{"formula": "hexagonal zirconium ruthenium silicide ZrRuSi", "sg": "P-62m", "case": "(20-21) facet", "xc": "DFT (PBEsol)", "work function Φ [eV]": 4.22}
{"formula": "rhombohedral cobalt nickel silicide CoNiSi4", "sg": "R-3m", "case": "(11-20) facet, spin polarization neglected", "xc": "DFT (PBEsol)", "work function Φ [eV]": 5.01}
{"formula": "orthorhombic germanium(II) telluride", "sg": "Cmcm", "case": "(061) facet", "xc": "r²SCAN+D4", "work function Φ [eV]": 4.84, "experiment": "GeTe (R3m): work function 4.8 eV (2e+20 carriers per cm³, p-type, from Al-Al2O3-GeTe junction, tunnelling)"}
{"formula": "Ca2LaGeN", "sg": "P4/mmm", "case": "(100) surface", "xc": "r2SCAN meta-GGA", "work function Φ [eV]": 1.78}
{"formula": "trigonal vanadium carbide V6C5", "sg": "P3_112", "case": "(2-1-14) facet", "xc": "r2SCAN meta-GGA", "work function Φ [eV]": 4.12}
{"formula": "tetragonal KAu2Bi4 intermetallic", "sg": "P4_2/mnm", "case": "(100) facet", "xc": "r²SCAN+rVV10", "work function Φ [eV]": 3.29}
{"formula": "hexagonal aluminum hafnium nitride AlHf4N3", "sg": "P6_3/mmc", "case": "(10-10) facet", "xc": "r²SCAN+rVV10", "work function Φ [eV]": 3.17}
{"formula": "orthorhombic Ta6Mo5Fe intermetallic", "sg": "Immm", "case": "(011) facet", "xc": "r2SCAN meta-GGA", "work function Φ [eV]": 3.91}
{"formula": "BaAs3", "sg": "C2/m", "case": "(201) surface", "xc": "r²SCAN+rVV10", "work function Φ [eV]": 3.92}
{"formula": "tetragonal Mn2FeAl3 intermetallic", "sg": "P4/mmm", "case": "(110) facet", "xc": "r2SCAN meta-GGA", "work function Φ [eV]": 4.53}
{"formula": "Nb2VC2", "sg": "C2/m", "case": "(201) surface", "xc": "DFT (PBEsol)", "work function Φ [eV]": 3.48}
{"formula": "monoclinic potassium cadmium germanide KCdGe", "sg": "P2_1/c", "case": "(10-1) facet", "xc": "r2SCAN meta-GGA", "work function Φ [eV]": 2.89}
{"formula": "MnFeSi2", "sg": "P21", "case": "(20-1) surface", "xc": "r2SCAN meta-GGA", "work function Φ [eV]": 4.72}
{"formula": "cubic TiRh2Be intermetallic", "sg": "Fm-3m", "case": "(311) facet", "xc": "r2SCAN meta-GGA", "work function Φ [eV]": 4.10}
{"formula": "orthorhombic FeZn2 intermetallic", "sg": "Cmcm", "case": "(130) facet", "xc": "r2SCAN meta-GGA", "work function Φ [eV]": 4.50}
{"formula": "tetragonal cobalt ruthenium boride CoRu2B2", "sg": "P4/mbm", "case": "(211) facet", "xc": "r2SCAN meta-GGA", "work function Φ [eV]": 4.82}
{"formula": "orthorhombic zirconium chromium silicide ZrCrSi", "sg": "Pnma", "case": "(210) facet", "xc": "r2SCAN meta-GGA", "work function Φ [eV]": 4.34}
{"formula": "cubic V2RuOs intermetallic", "sg": "Fm-3m", "case": "(331) facet", "xc": "r2SCAN meta-GGA", "work function Φ [eV]": 4.36}
{"formula": "L10 TiGa", "case": "(100) facet", "xc": "r2SCAN meta-GGA", "work function Φ [eV]": 4.49}
{"formula": "tetragonal tantalum tungsten silicide TaWSi4", "sg": "P4/mmm", "case": "(111) facet", "xc": "r2SCAN meta-GGA", "work function Φ [eV]": 4.10}
{"formula": "rhombohedral Zr2Zn3Al intermetallic", "sg": "R-3m", "case": "(11-20) facet", "xc": "r2SCAN meta-GGA", "work function Φ [eV]": 4.19}
{"formula": "orthorhombic Tl5Pb intermetallic", "sg": "Cmmm", "case": "(001) facet", "xc": "r2SCAN meta-GGA", "work function Φ [eV]": 3.74}
{"formula": "Zr2Sn", "sg": "I4/mcm", "case": "(211) surface", "xc": "r²SCAN+rVV10", "work function Φ [eV]": 4.17}
{"formula": "orthorhombic strontium platinum silicide SrPtSi2", "sg": "Cmcm", "case": "(150) facet", "xc": "r²SCAN+rVV10", "work function Φ [eV]": 3.80}